DFT results

DFT-r2SCAN predicts that GaIrTiMg (F-43m) has a K/G of 2.55, a longitudinal acoustic velocity of 5.14 km/s, a shear wave velocity of 2.61 km/s, a mean sound speed of 2.92 km/s, a Debye temperature θD of 354 K and an amorphous limit of the lattice thermal conductivity of 0.95 W/(m K). DFT-r2SCAN gives Sn3Zr5Sb (P63/mcm) (remark: metallic, and in good metals electrons carry most of the heat) a K/G of 1.60, a longitudinal acoustic velocity of 5.15 km/s, a shear wave velocity of 3.01 km/s, a mean sound speed of 3.33 km/s, a Debye temperature θD of 352 K and an amorphous limit of the lattice thermal conductivity of 0.78 W/(m K).